Simulation summary

At the PET-OMat-S+D3(BJ) (machine-learned potential) level, ordered In0.75Al0.25P0.5Sb0.5 (No. 25) shows an incompressibility of 54 GPa. According to PBEsol, ordered Mg0.5Hg0.5Te0.25Se0.75 (No. 42) has an aggregate compressional wave velocity V_P of 3.322 km s⁻¹, a transverse elastic wave velocity in the polycrystal of 1.539 km s⁻¹ and a Debye temperature derived from elastic moduli of 168.0 K. According to PBEsol, SnIn2CdO6 (No. 146) (uniaxial strain ∥ [1-100]: +3%, transverse dimensions constant) (remark: doubtful) has a total (electronic + ionic) dielectric constant of 14.7. According to r²SCAN, ScCo4Zn (F-43m) (+3% uniaxial strain along [111]) has a mean density of states in a window of roughly ±0.2 eV centred on E_F of 0.917 states/eV per atom, a spin polarization near the Fermi level of -51.37 %, a maximum local spin moment of 1.767 μ_B, a strain energy of 4.645 meV per atom and a longitudinal stress in uniaxial tension (+) or compression (−) of 4.172 GPa. At the r²SCAN level, Cu4TiMg (No. 216) (lattice fixed to that of MgHfCu4) shows an avg. NN distance r_NN of 2.605 Å and an average Ti-site bond length (16 nearest neighbors) of 2.922 Å. At the MS-PBEl level, AuNb2 (No. 129) shows an atomic volume of 17.6 Å3/atom. At the r²SCAN level, Sn4Se3Te (R-3m) shows an atomic volume of 28.5 Å3/atom. At the PBEsol level, Ag2CuO (No. 12) shows a mean density of states in a window of roughly ±0.4 eV centred on E_F of 0.302 states/eV per atom, a Hill shear modulus of 34.14 GPa, an E_VRH of 94.02 GPa, a highest Γ-point phonon frequency of the simulation cell of 425.8 cm-1, a mixing energy relative to Ag3O and Cu3O in the P-31m structure of 8.124 meV per atom and a ν (Hill average) of 0.377.